DFT results

* FeB-type hafnium monosilicide, under biaxial strain of +1% in the (100) plane: PBEsol (remark: without LO-TO splitting) top zone-centre optical mode 400 cm⁻¹
* SrRhGe₃ (strontium rhodium germanide) (I4mm): SevenNet-0 (machine-learned potential) (remark: without LO-TO splitting) top zone-centre optical mode 205 cm⁻¹
* Ga₇P₃As₂Sb₂ (R3m): r2SCAN (remark: without LO-TO splitting) top zone-centre optical mode 367 cm⁻¹
* ordered Si₀.₅Ge₀.₅Cl₂ (Pmn2₁), under biaxial strain of +3% in the (100) plane: HSE06+D3 (remark: without LO-TO splitting) top zone-centre optical mode 611 cm⁻¹
* tungsten monohydride (P6₃/mmc), (0001) plane strained biaxially by -4.5%, remaining dimensions unchanged: PBEsol (remark: without LO-TO splitting) top zone-centre optical mode 1222 cm⁻¹
* GeC₂N₂S₂ (P1̄): rVV10 (remark: without LO-TO splitting) top zone-centre optical mode 2038 cm⁻¹
* MgCu₄Zn₂Ga intermetallic (P4/mmm): PBEsol (remark: without LO-TO splitting) top zone-centre optical mode 296 cm⁻¹
* ordered Ba₀.₅Sr₀.₅AgP (P3̄m1): PBEsol+SOC (remark: without LO-TO splitting) top zone-centre optical mode 241 cm⁻¹
* MgAgP (magnesium silver phosphide) (P4/nmm): PET-MAD-S 1.6 (machine-learned potential) (remark: without LO-TO splitting) top zone-centre optical mode 333 cm⁻¹
* chalcopyrite CuBSe₂, under biaxial strain of +1% in the (001) plane: PBEsol (remark: without LO-TO splitting) top zone-centre optical mode 579 cm⁻¹
* iron tetranitride (P1̄), under biaxial strain of -3% in the (001) plane: PET-OMat-S (machine-learned potential) (remark: without LO-TO splitting) top zone-centre optical mode 1222 cm⁻¹
* BaIrGe (barium iridium germanide) (P4/nmm), (001) plane strained biaxially by +3%, remaining dimensions unchanged: HSE06 (remark: without LO-TO splitting) top zone-centre optical mode 226 cm⁻¹